Simulation summary

Pb₂AsPS₆ (space group C2/m, no. 12); DFT (PBE); V/N 21.7 Å³/atom